Crystal & Case & Method & Remark & Result \\
\hline
gas-phase reaction GeCl4(NMe3) → GeCl4 + NMe3 & - & CCSD(T)//PBE0-D3(BJ) & not checked against measurements & bond dissociation enthalpy at 298 K 23.6 kJ/mol \\
β-Si3N4(0001) with 6.0 NH2 and 6.0 NH per nm² & reaction N-H* + ZrCp(NMe2)3 → N-Zr(C5H5)(NMe2)2* + HNMe2 (first ligand exchange), 1.50 nm² cell & r²SCAN+rVV10 & this method missed its lab check on barriers & activation barrier (from the adsorbed state) 1.08 eV; transition-state energy (relative to the separated reactants) 0.15 eV; reverse barrier (from the adsorbed products) 0.28 eV \\